Na4WO5 (P-1); r2SCAN; calculated smallest valence-to-conduction band separation at the same k-point 3.94 eV
TiMn3 (Cm); r2SCAN; shear modulus 85 GPa; Young's modulus (Y) 184 GPa
LiSCN (Pnma); r²SCAN+rVV10; magnetic moment per atom 0.00 μB/atom
Sc8As4Se3 (C2/m); r2SCAN; shear modulus 54 GPa; Young's modulus (Y) 132 GPa
Ruddlesden-Popper Sr2TiO4 (I4/mmm); r2SCAN; density ρ 5.01 g cm⁻³; decomposition energy (negative if stable) -11 meV/atom; cohesive energy of the solid 6.15 eV/atom; vs expt.: density = 4.7 g/cm³
Ca2OsH6 (Fm-3m); r²SCAN, quasi-harmonic to first order; direction-averaged linear expansion coefficient α_L(300 K) computed with the r2SCAN functional 16.9 10⁻⁶/K; average Grüneisen parameter at 300 K (r2SCAN) 1.53; isochoric temperature derivative of pressure at 300 K from r2SCAN 2.96 MPa/K
Ag2ZnSnSe2S2 (C2), (011) surface plane; r²SCAN+rVV10; surface energy 0.48 J/m²
Fe3Co (P4/mmm); the RPA on formation and cohesion (on r²SCAN's orbitals); E_coh (RPA) 4.24 eV/atom
CoZnGa (Pmmm); PBEsol+DMFT at 600 K with a fixed double counting; share of the density of states projected onto magnetic ions at the poorer gap edge in dynamical mean-field theory (0 if there is no gap or a wide band sets it) 0.00 %
La4SbSe3 (I4/mmm); r²SCAN+rVV10; shear modulus 36 GPa; Young's modulus (Y) 92 GPa
Fe3Ir2 (C2/m), (110) surface; r2SCAN; E_vac − E_F 3.96 eV
CsN2 (Immm), (211) surface plane; r2SCAN; surface energy 0.21 J/m²
elpasolite Rb2NaYF6; r2SCAN; density ρ 3.83 g cm⁻³; decomposition energy (negative if stable) 3 meV/atom; cohesive energy of the solid 4.78 eV/atom
Si2Te (Cmcm); r²SCAN+D4; density ρ 3.91 g cm⁻³; decomposition energy (negative if stable) 56 meV/atom; DOS(E_F) 0.07 per eV per atom
BaCuSn2 (Cmcm); r2SCAN; enthalpy of formation -0.49 eV/atom
InAlBi2 (I-42d); r²SCAN+rVV10; density ρ 6.70 g cm⁻³; decomposition energy (negative if stable) 13 meV/atom; cohesive energy of the solid 2.88 eV/atom; DOS(E_F) 0.00 per eV per atom
cryolite-type Na3ScCl6; HSE06; calculated smallest valence-to-conduction band separation at the same k-point 5.64 eV
VCr2C2 (Cmc2_1); PBEsol; bulk modulus B 323 GPa
Sc5AlSe4 (I4/m), (310) surface plane; r2SCAN; surface energy 0.59 J/m²
MgNi3Si2 (P6_3/mmc); PBEsol; V/N 12.2 Å^3/atom
LiSc4O5 (I4/m); r2SCAN; V/N 10.5 Å^3/atom
CrB-type VB (Cmcm), (111) surface plane; r2SCAN; surface energy 3.50 J/m²
RuTaO4 (Cmmm); r2SCAN; density ρ 8.47 g cm⁻³; decomposition energy (negative if stable) 114 meV/atom; cohesive energy of the solid 6.41 eV/atom; DOS(E_F) 0.28 per eV per atom
K2Mg3H8 (C2/m); r2SCAN; bulk modulus B 28 GPa
ZnIn2SnP4 (I-4); r²SCAN+rVV10; bulk modulus B 73 GPa
PaZn3 (P63/mmc), (0001) surface; r2SCAN; surface energy 1.42 J/m²
Ga2SnTe (I-42d); r2SCAN; V/N 29.9 Å^3/atom
SrV2O5 (Pmmn), gap: HSE06, wavelength: 589, thickness: 500; r²SCAN+U with independent particles and HSE06's gap; polarization-dependent absorption edge shift 0.46 eV; absorption coefficient at 589 nm 0.00 per μm; maximum theoretical power conversion efficiency (PCE) of a solar absorber layer 500 nm thick 1.9 %; high-frequency dielectric constant ε_∞ in the independent-particle approximation 3.91; Abbe number (ν_d) 24.2
Na2MnTiS4 (P2/m); HSE06; enthalpy of formation -1.34 eV/atom
Ca2PbSnTe4 (R-3m); HSE06; calculated smallest valence-to-conduction band separation at the same k-point 1.74 eV; density ρ 5.71 g cm⁻³; decomposition energy (negative if stable) 37 meV/atom
Eu2MgH6 (P-3m1); HSE06; maximum on-site magnetic moment 6.77 μ_B; magnetization 1.56 T; energy change from FM to the most stable non-FM ordering 6 meV per magnetic atom
Eu3Ga5 (Cmcm); r2SCAN; enthalpy of formation -0.62 eV/atom